First-principles data

1. trigonal YLuAl2O6 in P-3m1, no. 164, under biaxial strain of +1% in the (10-10) plane: PBE0@PBE calculated lowest direct band-gap energy E_dir 6.435 eV
2. cubic AcH2 in Fm-3m, no. 225, uniaxially strained by -2.25% along [111]: PBEsol frequency of the lowest Γ-point optical mode (negative values denote imaginary frequencies) 820.2 cm⁻¹
3. monoclinic W4S5Se3 in Pm, no. 6, Pm atomic arrangement with 35% mixed pairs: LDA (VWN) calculated bandgap energy 0.80 eV
4. rhombohedral RbBe2BO3F2 in R32, no. 155, uniaxially strained by -2% along [0001]: LDA effective mass of electrons 0.54 mₑ
5. monoclinic Na2VAlO4 in C2/m, no. 12, AFM, alternating (001) planes: PBE largest atomic spin magnetic moment 1.480 Bohr magnetons, relative energy vs. FM start -4.75 meV per V atom
6. Cd2SSe in P-4m2, +2% uniaxial strain along [100]: GW (G0W0@PBE) calculated bandgap energy 1.24 eV
7. rhombohedral Mg6Sb3As in R-3m, no. 166: r2SCAN atomic volume 27.4 Å³/atom
8. NaBiZr2O6 in P4/mmm: PBEsol D_calc 6.161 g/cm³, average nearest-neighbour interatomic distance 2.208 Å, a-axis length 4.081 Å, lattice parameter c 8.261 Å, average distance from the Zr site to its 6 nearest neighbors 2.062 Å